Calculated properties

Crystal & Symmetry & Case & Theory & Remark & Defect formation energy [eV] \\
\hline
Cs$_3$Au$_2$I & P4/mmm & neutral point defect v$_\text{I}$, vs. pure elements, 24 atoms/cell & HSE06 & doubtful: it includes the strain energy of another functional's geometry & 3.38 \\
Ba$_3$AgSb$_2$O$_9$ & P$\bar{3}$m1 & neutral point defect H$_\text{i}$, vs. pure elements, 45 atoms/cell & r2SCAN+D4 & doubtful: a missing or small moment may come from starting with too little spin, or none & -0.99 \\
BaGe$_3$Se$_4$ & Pm & neutral point defect v$_\text{Se}$ (site 4 of 4), vs. pure elements, 32 atoms/cell & PBEsol & - & 2.21 \\
YbCu$_4$Cd & F$\bar{4}$3m & neutral point defect v$_\text{Cd}$, vs. pure elements, 24 atoms/cell & r2SCAN & - & 1.52 \\
Fe14GaGe & Cmmm & neutral Fe vacancy (site 1 of 6), 32-atom cell, from the pure elements & PET-OMat-S (machine-learned potential) & - & 2.07 \\
Pd$_3$Cu$_{13}$ & Amm2 & neutral point defect Cu$_\text{Pd}$ (next to 11 Cu and 1 Pd), Pd-rich environment, 32 atoms per supercell & r2SCAN & - & 0.48 \\
Cu$_2$HgSiSe$_4$ & I$\bar{4}$2m & neutral point defect Hg$_\text{i}$, vs. pure elements, 32 atoms/cell & HSE06 & doubtful: it includes the strain energy of another functional's geometry & 3.30 \\
CaPd2In7 & I4/mmm & neutral Pd vacancy, 30-atom cell, from the pure elements & SevenNet-0 (machine-learned potential) & - & 1.40 \\
RuCu$_2$Al$_3$ & P4/mmm & neutral point defect v$_\text{Ru}$, vs. pure elements, 24 atoms/cell & PBEsol & - & 2.05 \\
TaIr$_7$ & Fm$\bar{3}$m & neutral point defect Ta$_\text{Ir}$ (next to 10 Ir and 2 Ta), Ir-rich environment, 32 atoms per supercell & r2SCAN & doubtful & 1.69 \\
YScInN$_3$ & P4/nmm & neutral point defect v$_\text{Y}$, vs. pure elements, 48 atoms/cell & SevenNet-l3i5 (machine-learned potential) & - & 6.95 \\
Nb2Pt3S6Se4 & P3m1 & neutral Pt-on-S antisite (site 3 of 6), 45-atom cell, from the pure elements & rVV10 & - & 1.07 \\